Computed values

Task: estimate the r²SCAN result for the (001) surface of CoNiGeSi (P21/m) (11.7 Å film) (remark: doubtful: it includes the strain energy of another functional's geometry).
Answer: surface energy per unit area 1.8 J m-2

Q: What does LDA give for a 2D sheet of tetragonal SnF4 (stannic fluoride) (I4/mmm, #139) (number of layers: 4)?
A: The IP is 11.0 eV.